Calculated properties

compound, symmetry, case, functional, remark, result
La6InPb3, Pmm2, -, vdW-DF-cx, -, formation energy -0.47 eV atom⁻¹
MoV5, "P-3m1, trigonal", (0001) plane strained biaxially by +2.4%, PET-OMAD-S (machine-learned potential), -, cell volume per atom 13.4 A^3/atom
Cr4N, "Cmmm, orthorhombic", at p = 5 GPa, MACE-MPA-0 (machine-learned potential), -, cell volume per atom 10.2 A^3/atom
Al2In2NSb3, "Amm2, orthorhombic", -, GGA-PBEsol, without LO-TO splitting, highest optical phonon frequency at Γ 883 cm^-1